r2SCAN gives VFe2AlB4 [Pmmm] a main component Vzz of the EFG tensor at V of -1.91 ×10²¹ V/m², an EFG asymmetry parameter η at the V site of 0.07, a V NQCC (absolute value) of 2.40 MHz, a highest ν_NQR(V) of 0.514 MHz, a main component Vzz of the EFG tensor at Fe of -2.09 ×10²¹ V/m² and an EFG asymmetry parameter η at the Fe site of 0.66. r2SCAN+rVV10 gives RbK2Te3 [Cmcm, #63] a main component Vzz of the EFG tensor at Rb of 1.61 ×10²¹ V/m², an EFG asymmetry parameter η at the Rb site of 0.53, a Rb NQCC (absolute value) of 5.19 MHz, a highest ν_NQR(Rb) of 2.71 MHz, a main component Vzz of the EFG tensor at K of 1.26 ×10²¹ V/m² and an EFG asymmetry parameter η at the K site of 0.91. r2SCAN+rVV10 gives Hg(HF)2(AsF6)2 [P-1, #2] a main component Vzz of the EFG tensor at As of 2.79 ×10²¹ V/m², an EFG asymmetry parameter η at the As site of 0.73, an As NQCC (absolute value) of 21.0 MHz, a highest ν_NQR(As) of 11.4 MHz, a main component Vzz of the EFG tensor at H of 3.26 ×10²¹ V/m² and an EFG asymmetry parameter η at the H site of 0.02. r2SCAN+rVV10 predicts that BaAgZnSb2 [I-4m2, #119] has a main component Vzz of the EFG tensor at Zn of 0.21 ×10²¹ V/m², an EFG asymmetry parameter η at the Zn site of 0.00, a Zn NQCC (absolute value) of 0.606 MHz, a highest ν_NQR(Zn) of 0.182 MHz, a main component Vzz of the EFG tensor at Sb of 15.6 ×10²¹ V/m² and an EFG asymmetry parameter η at the Sb site of 0.56. r2SCAN gives W2MoB [Cmcm, #63] a main component Vzz of the EFG tensor at W of 9.14 ×10²¹ V/m², an EFG asymmetry parameter η at the W site of 0.27, a main component Vzz of the EFG tensor at Mo of 1.77 ×10²¹ V/m², an EFG asymmetry parameter η at the Mo site of 0.90, a Mo NQCC (absolute value) of 0.940 MHz and a highest ν_NQR(Mo) of 0.253 MHz. r2SCAN+rVV10 gives TlCuZrTeS2 [Cmcm, #63] a main component Vzz of the EFG tensor at Zr of 5.12 ×10²¹ V/m², an EFG asymmetry parameter η at the Zr site of 0.29, a Zr NQCC (absolute value) of 21.8 MHz, a highest ν_NQR(Zr) of 6.43 MHz, a main component Vzz of the EFG tensor at Te of 6.70 ×10²¹ V/m² and an EFG asymmetry parameter η at the Te site of 0.99. r2SCAN gives ScCoSn [P-62m, #189] a main component Vzz of the EFG tensor at Sc of 1.21 ×10²¹ V/m², an EFG asymmetry parameter η at the Sc site of 0.32, a Sc NQCC (absolute value) of 6.46 MHz, a highest ν_NQR(Sc) of 1.37 MHz, a main component Vzz of the EFG tensor at Sn of 14.8 ×10²¹ V/m² and an EFG asymmetry parameter η at the Sn site of 0.41. r2SCAN+rVV10 predicts that C5H17N2NaO11P2 [P-1, #2] has a main component Vzz of the EFG tensor at Na of 0.54 ×10²¹ V/m², an EFG asymmetry parameter η at the Na site of 0.42, a Na NQCC (absolute value) of 1.36 MHz and a highest ν_NQR(Na) of 0.698 MHz. r2SCAN gives SnNb3S6 [P6322, #182] a main component Vzz of the EFG tensor at Sn of -1.74 ×10²¹ V/m², an EFG asymmetry parameter η at the Sn site of 0.00, a main component Vzz of the EFG tensor at S of 3.08 ×10²¹ V/m², an EFG asymmetry parameter η at the S site of 0.40, a S NQCC (absolute value) of 5.17 MHz and a highest ν_NQR(S) of 2.66 MHz. r2SCAN predicts that ZrCuAuAl [P-6m2, #187] has a main component Vzz of the EFG tensor at Cu of 0.40 ×10²¹ V/m², an EFG asymmetry parameter η at the Cu site of 0.00, a Cu NQCC (absolute value) of 2.13 MHz, a highest ν_NQR(Cu) of 1.07 MHz, a main component Vzz of the EFG tensor at Al of 2.61 ×10²¹ V/m² and an EFG asymmetry parameter η at the Al site of 0.00. r2SCAN gives Ag2ZnSiS4 [Pc] a main component Vzz of the EFG tensor at Zn of 1.47 ×10²¹ V/m², an EFG asymmetry parameter η at the Zn site of 0.94, a Zn NQCC (absolute value) of 4.33 MHz, a highest ν_NQR(Zn) of 1.16 MHz, a main component Vzz of the EFG tensor at Si of -0.25 ×10²¹ V/m² and an EFG asymmetry parameter η at the Si site of 0.55. r2SCAN predicts that Y2ScGe2 [Immm, #71] has a main component Vzz of the EFG tensor at Ge of 10.1 ×10²¹ V/m², an EFG asymmetry parameter η at the Ge site of 0.91, a Ge NQCC (absolute value) of 48.0 MHz and a highest ν_NQR(Ge) of 7.43 MHz. r2SCAN+U predicts that CrHfSnO6 [P-31c, #163] has a main component Vzz of the EFG tensor at Cr of 8.73 ×10²¹ V/m², an EFG asymmetry parameter η at the Cr site of 0.00, a Cr NQCC (absolute value) of 31.7 MHz, a highest ν_NQR(Cr) of 15.8 MHz, a main component Vzz of the EFG tensor at Hf of 16.2 ×10²¹ V/m² and an EFG asymmetry parameter η at the Hf site of 0.00. r2SCAN+rVV10 gives La2ScAs2 [P4/mbm, #127] a main component Vzz of the EFG tensor at La of -8.94 ×10²¹ V/m², an EFG asymmetry parameter η at the La site of 0.85, a La NQCC (absolute value) of 44.5 MHz, a highest ν_NQR(La) of 8.81 MHz, a main component Vzz of the EFG tensor at Sc of -0.76 ×10²¹ V/m² and an EFG asymmetry parameter η at the Sc site of 0.00. r2SCAN predicts that Ca2Ag4Ga3Al [P-4m2, #115] has a main component Vzz of the EFG tensor at Ca of 1.01 ×10²¹ V/m², an EFG asymmetry parameter η at the Ca site of 0.30, a Ca NQCC (absolute value) of 1.00 MHz, a highest ν_NQR(Ca) of 0.212 MHz, a main component Vzz of the EFG tensor at Al of -1.21 ×10²¹ V/m² and an EFG asymmetry parameter η at the Al site of 0.00. r2SCAN gives La6NiRu2 [C2/m] a main component Vzz of the EFG tensor at Ni of -2.01 ×10²¹ V/m², an EFG asymmetry parameter η at the Ni site of 0.52, a Ni NQCC (absolute value) of 7.87 MHz, a highest ν_NQR(Ni) of 4.11 MHz, a main component Vzz of the EFG tensor at Ru of -4.44 ×10²¹ V/m² and an EFG asymmetry parameter η at the Ru site of 0.48.